Calculated properties

With r2SCAN + T-matrix and Boltzmann transport, we obtain for Ti substituting for Ga in gallium arsenide (GaAs) (charge -1, 2 unpaired electrons, no free-carrier scattering, 1e20 defects/cm³, 300 K, relaxation-time approximation) (remark: this method missed its lab check on dopants that give free carriers; the defect's scattering is probably a little low; leaves out scattering by the defect's spin or reorientation) a phonon frequency (below which 50% of the heat is carried) of 1.7 THz and a phonon mean free path (below which 50% of the heat is carried) of 130 nm.
With r2SCAN + T-matrix and Boltzmann transport, we obtain for a Fe interstitial in carbon (C) in Fd3̄m (charge +2, no free-carrier scattering, 1e20 defects/cm³, 300 K, relaxation-time approximation) (remark: this method missed its lab check on dopants that give free carriers) a phonon frequency (below which 50% of the heat is carried) of 3.6 THz and a phonon mean free path (below which 50% of the heat is carried) of 1100 nm.
With PBEsol (partly with r2SCAN force constants) + T-matrix and Boltzmann transport, we obtain for N substituting for O in zinc oxide (ZnO) (charge +1, 2 unpaired electrons, no free-carrier scattering, 1e20 defects/cm³, 300 K, relaxation-time approximation) (remark: the same calculation in r2SCAN missed its lab check on dopants that give free carriers; the defect's scattering is probably a little low; leaves out scattering by the defect's spin or reorientation; from a small supercell, whose images affect the defect strongly; sensitive to a small gap between the defect's levels) a phonon frequency (below which 50% of the heat is carried) of 1.9 THz and a phonon mean free path (below which 50% of the heat is carried) of 100 nm.
With r2SCAN + T-matrix and Boltzmann transport, we obtain for a Zn interstitial in corundum-type gallium oxide (charge +2, no free-carrier scattering, 1e20 defects/cm³, 300 K, relaxation-time approximation) (remark: this method missed its lab check on dopants that give free carriers; the defect's scattering is probably a little low) a phonon frequency (below which 50% of the heat is carried) of 2.3 THz and a phonon mean free path (below which 50% of the heat is carried) of 63 nm.
With PBEsol (partly with r2SCAN force constants) + T-matrix and Boltzmann transport, we obtain for Fe on In's site in ZnInGaO4 in R3m (ordered model, charge +1, 4 unpaired electrons, no free-carrier scattering, 1e20 defects/cm³, 300 K, relaxation-time approximation) (remark: the same calculation in r2SCAN missed its lab check on dopants that give free carriers; the defect's scattering is probably a little low; leaves out scattering by the defect's spin or reorientation; the change in the bonds probably reaches beyond the atoms calculated; the real, disordered material conducts heat much less well) a phonon frequency (below which 50% of the heat is carried) of 1.3 THz and a phonon mean free path (below which 50% of the heat is carried) of 200 nm.